PBEsol on HSE06 geometries predicts that the vacancy–tin complex (V_{Ga}–Sn_{Ga}) in zinc-blende gallium arsenide (space group F-43m) (charge -1, spin 1/2, about C1 symmetry, nucleus: Ga with 4 As at 2.45 to 2.48 Å, 2.45 Å from the atom with the most spin) (remark: probably depends on the cell's size; sensitive to the k-mesh; the isotropic part lacks core polarization) has an isotropic ⁶⁹Ga hyperfine coupling a of -14.5 MHz and an axial ⁶⁹Ga hyperfine coupling b (A∥ = a + 2b) of 2.15 MHz.
transition-state theory on r²SCAN+rVV10 gives the reaction Si-O + H2 → Si-H + H-O of one molecule with one Si-O bond in amorphous Hf2Si2O5N2 (at one 1.64 Å bond picked for a low transition state, with the attacked Si bonded to 3 O and 1 N, and the leaving O to 1 Si and 2 Hf at angles of 90° and 138° to the bond) (remark: not checked against measurements; a learned potential made the glass; other bonds change too; may be several orders of magnitude too high; the search is unsure in glasses with a metal; the attacked bond doesn't fully break; no tunnelling or back reaction) a log10 of the rate constant in s⁻¹ (once the molecule is beside the bond, 25 °C) of -11.9 and a log10 of the rate per bond in s⁻¹ (in equilibrium with the gas at 1 bar, 25 °C) of -17.6.